Calculations on NaKRbF4 (Cmc2_1) with r2SCAN shifted to the HSE06 gap yield a long-wavelength limit of the optical refractive index n_∞ of 1.56, a high-frequency relative permittivity of 2.44, a refractive index at a wavelength of 589 nm of 2.10, a long-wavelength birefringence of 0.364, a birefringence at 589 nm of 0.945 and an E_onset (direct absorption, α = 1/μm) of 2.21 eV. Calculations on ZnKPO4 (Pna2_1) with r2SCAN shifted to the HSE06 gap yield a long-wavelength limit of the optical refractive index n_∞ of 1.57, a high-frequency relative permittivity of 2.46, a refractive index at a wavelength of 589 nm of 1.58, a long-wavelength birefringence of 0.012, a birefringence at 589 nm of 0.013 and an Abbe value of 72. Calculations on HfTiCl6 (P-31c) with r2SCAN+U+rVV10 shifted to the HSE06 gap yield a long-wavelength limit of the optical refractive index n_∞ of 1.95, a high-frequency relative permittivity of 3.80, a refractive index at a wavelength of 589 nm of 2.17, a long-wavelength birefringence of 0.108, a birefringence at 589 nm of 0.391 and an E_onset (direct absorption, α = 1/μm) of 2.07 eV. Calculations on C33H24N4 (P1) with r2SCAN+rVV10 shifted to the HSE06 gap yield a long-wavelength limit of the optical refractive index n_∞ of 2.01, a high-frequency relative permittivity of 4.04, a refractive index at a wavelength of 589 nm of 2.19, a long-wavelength birefringence of 0.262, a birefringence at 589 nm of 0.434 and an Abbe value of 5.6. In the lab, GaSe (phase not stated) shows a refractive index of 2.94 (at 589 nm), an electronic permittivity of 7.443 (high frequency) and a size of the birefringence of 0.373 (single crystal, negative uniaxial). Calculations on GaSe (C2/m) with r2SCAN+rVV10 shifted to the HSE06 gap yield a long-wavelength limit of the optical refractive index n_∞ of 2.69, a high-frequency relative permittivity of 7.22, a refractive index at a wavelength of 589 nm of 2.94, a long-wavelength birefringence of 0.069, a birefringence at 589 nm of 0.125 and an E_onset (direct absorption, α = 1/μm) of 2.33 eV. With r2SCAN shifted to the HSE06 gap, we obtain for Sc3SbO7 (C222_1) a long-wavelength limit of the optical refractive index n_∞ of 1.99, a high-frequency relative permittivity of 3.98, a refractive index at a wavelength of 589 nm of 2.03, a long-wavelength birefringence of 0.019, a birefringence at 589 nm of 0.020 and an Abbe value of 40. Calculations on Cd3AsI2Br (Pm) with r2SCAN+rVV10 shifted to the HSE06 gap yield a long-wavelength limit of the optical refractive index n_∞ of 2.28, a high-frequency relative permittivity of 5.21, a refractive index at a wavelength of 589 nm of 2.55, a long-wavelength birefringence of 0.068, a birefringence at 589 nm of 0.160 and an E_onset (direct absorption, α = 1/μm) of 1.97 eV. With r2SCAN+rVV10 shifted to the HSE06 gap, we obtain for K3AlP2 (P-1) a long-wavelength limit of the optical refractive index n_∞ of 2.32, a high-frequency relative permittivity of 5.40, a refractive index at a wavelength of 589 nm of 2.64, a long-wavelength birefringence of 0.171, a birefringence at 589 nm of 0.349 and an E_onset (direct absorption, α = 1/μm) of 1.82 eV. With r2SCAN shifted to the HSE06 gap, we obtain for Ba2CuAlF9 (P21) a long-wavelength limit of the optical refractive index n_∞ of 1.48, a high-frequency relative permittivity of 2.19, a refractive index at a wavelength of 589 nm of 1.49, a long-wavelength birefringence of 0.009, a birefringence at 589 nm of 0.009 and an Abbe value of 82. Calculations on C9H11NO6S (P-1) with r2SCAN+rVV10 shifted to the HSE06 gap yield a long-wavelength limit of the optical refractive index n_∞ of 1.79, a high-frequency relative permittivity of 3.22, a refractive index at a wavelength of 589 nm of 1.86, a long-wavelength birefringence of 0.395, a birefringence at 589 nm of 0.466 and an Abbe value of 13. With r2SCAN shifted to the HSE06 gap, we obtain for GaCsO2 (Cmce) a long-wavelength limit of the optical refractive index n_∞ of 1.73, a high-frequency relative permittivity of 2.98, a refractive index at a wavelength of 589 nm of 1.75, a long-wavelength birefringence of 0.007, a birefringence at 589 nm of 0.008 and an Abbe value of 43. Calculations on In2SrCl4 (C2/m) with r2SCAN+rVV10 shifted to the HSE06 gap yield a long-wavelength limit of the optical refractive index n_∞ of 1.94, a high-frequency relative permittivity of 3.78, a refractive index at a wavelength of 589 nm of 2.03, a long-wavelength birefringence of 0.108, a birefringence at 589 nm of 0.144 and an Abbe value of 16.